Computed values

[PBE0-D3(BJ) on r²SCAN+rVV10 geometries] amorphous As₂Se₃ network, one CO molecule (remark: not checked against measurements; a learned potential made the glass; in some cells a lower path may be missing, or one of the path's saddles is unconfirmed, so the barrier may be too low): permeation energy barrier ΔE_perm (top of the easiest pathway through the glass, with the free gas as zero), median value for 5 cells = 0.73 eV, energy barrier for diffusion along the easiest path through the glass (highest point minus lowest-energy site, median of 5 supercells) = 0.91 eV
[rev-vdW-DF2 on r²SCAN+rVV10 geometries] amorphous ZrSiO₄ network, one Kr atom, at one cell's bottleneck, in a ring of 2 Zr, 4 Si and 6 O atoms, centred 1.66 Å from the nearest atom of the undisturbed glass, closest contact Kr to O 2.57 Å (remark: not checked against measurements; a learned potential made the glass; bonds of the glass change): bottleneck energy of the easiest permeation path through the glass, relative to the permeant in vacuum = 4.13 eV, migration energy E_m (deepest site to the peak of the lowest-barrier path across the glass) = 3.15 eV
[PBE0-D3(BJ) on r²SCAN+rVV10 geometries] amorphous ZnSnO₃ network, one H2 molecule (remark: not checked against measurements; a learned potential made the glass; for the intact gas, which may also react with the glass; in some cells one of the path's saddles is unconfirmed, so the barrier may be too low, or a lower path may be missing, or the gas reacts beyond the saddle, or the energy may include a settling of the glass): permeation energy barrier ΔE_perm (top of the easiest pathway through the glass, with the free gas as zero), median value for 3 cells = 1.58 eV
[PBE0-D3(BJ) on r²SCAN+rVV10 geometries] amorphous GeO2, one triplet O2 molecule, at one cell's bottleneck, in a ring of 7 Ge and 7 O atoms, centred 2.33 Å from the nearest atom of the undisturbed glass, closest contact O to O 2.65 Å (remark: not checked against measurements; a learned potential made the glass; the search can miss sites where the gas takes an electron or reacts): bottleneck energy of the easiest permeation path through the glass, relative to the permeant in vacuum = 0.41 eV, migration energy E_m (deepest site to the peak of the lowest-barrier path across the glass) = 0.60 eV
[r²SCAN+rVV10] amorphous MgAl₂O₄ network, one H2 molecule, at one cell's bottleneck, in a ring of 4 Al and 4 O atoms, centred 1.66 Å from the nearest atom of the undisturbed glass, closest contact H to O 1.93 Å (remark: not checked against measurements; a learned potential made the glass; bonds of the glass change; a lower path may be missing): bottleneck energy of the easiest permeation path through the glass, relative to the permeant in vacuum = 2.17 eV, migration energy E_m (deepest site to the peak of the lowest-barrier path across the glass) = 1.98 eV, zero-point contribution to the permeation barrier = 0.24 eV
[PBE0-D3(BJ) on r²SCAN+rVV10 geometries] amorphous GeSe2, one H2O molecule, at one cell's bottleneck, centred 2.05 Å from the nearest atom of the undisturbed glass, closest contact H to Se 2.26 Å (remark: not checked against measurements; a learned potential made the glass; a lower path may be missing): bottleneck energy of the easiest permeation path through the glass, relative to the permeant in vacuum = 0.23 eV, migration energy E_m (deepest site to the peak of the lowest-barrier path across the glass) = 0.74 eV
[r²SCAN on r²SCAN+rVV10 geometries] borosilicate glass (BSG) with 4 B atoms per 15 Si atoms (Si₃₀B₈O₇₂ cell), one HF molecule (remark: not checked against measurements; the glass is a bond-switching model; in some cells one of the path's saddles is unconfirmed, so the barrier may be too low): permeation energy barrier ΔE_perm (top of the easiest pathway through the glass, with the free gas as zero), median value for 5 cells = 0.13 eV, energy barrier for diffusion along the easiest path through the glass (highest point minus lowest-energy site, median of 5 supercells) = 0.62 eV
[rev-vdW-DF2 on r²SCAN+rVV10 geometries] amorphous La₂Si₂O₇ network, one He atom, at one cell's bottleneck, in a ring of 3 La, 2 Si and 5 O atoms, centred 1.85 Å from the nearest atom of the undisturbed glass, closest contact He to O 2.20 Å (remark: not checked against measurements; a learned potential made the glass): bottleneck energy of the easiest permeation path through the glass, relative to the permeant in vacuum = 0.64 eV, migration energy E_m (deepest site to the peak of the lowest-barrier path across the glass) = 0.59 eV